First-principles data

Within r2SCAN+rVV10, the reaction Si-H* + Hf(NEt2)4 → Si-Hf(NEt2)3* + HNEt2 (ligand exchange on a hydrogen-ended surface) on Si(100)-(2×1), with one H on each dimer atom (1.18 nm² cell) (remark: not checked against measurements; a lower path may exist) is found to have an overall energy barrier including desorption (largest rise from any state to a later one) of 0.75 eV. Within RPBE//r2SCAN+rVV10, the etch step (*NH)2(*O)SiF + HF(g) + HF(g) → (*NH)(*O)SiF2···*NH2 + HF(g) (HF adding across the Si-N back bond, with a second HF as the proton's relay; NH in place of two of the site's O neighbours) on silanol-terminated alpha-cristobalite SiO2 (101) surface, 4.9 OH nm⁻², all single silanols (A = 1.63 nm² per surface cell) (remark: r2SCAN+rVV10 missed its lab check on barriers; a better way to the gas may need less; a higher saddle may lie on the way; the saddle covers only a later part of the step) is found to have an overall barrier including desorption (largest rise from any state to a later one) of 0.51 eV. Within ωB97M-V//r2SCAN+rVV10, the ligand transfer F* + SiCl2(CH3)2 → Cl* + SiFCl(CH3)2, which hands Cl to a top Hf atom (originally bonded to 5 F and 3 O) on fluorinated (-111) facet of m-HfO2 carrying 18.3 F per square nanometre (A = 1.31 nm² per surface cell) (remark: r2SCAN+rVV10 missed its lab check on barriers; a lower path may exist; includes a rearrangement after desorption; the starting site has a lower form; the surface is metastable, as it has a lower form) is found to have an overall barrier including desorption (largest rise from any state to a later one) of 1.33 eV. Within BEEF-vdW on rescaled rev-vdW-DF2 geometries, carbon outdiffusion at the rhodium (110) surface (1.6 C nm⁻², initial state: lowest-energy site 2.15–4.3 Å deep, final state: lowest-energy site ≤ 2.15 Å deep) is found to have a ZPE-uncorrected overall barrier of 1.49 eV. Within BEEF-vdW on rescaled rev-vdW-DF2 geometries, outward diffusion of N at the stepped Mo(321) surface (1.8 N atoms/nm², from its most stable site up to 2.15 Å deep to that on the surface) is found to have a ZPE-uncorrected overall barrier of 0.80 eV. Within BEEF-vdW on rescaled rev-vdW-DF2 geometries, hydrogen outdiffusion at the iridium (111) surface (subsurface (up to 2.15 Å deep) → surface, most stable site of each, for the weakest-bound H at 10.3 atoms/nm² (6/cell), others still adsorbed) (remark: not checked against measurements; metastable, as a structure with another adatom moved lies lower; a lower route may have been missed; the saddle leads to a state with another adatom moved) is found to have a ZPE-uncorrected overall barrier of 0.03 eV.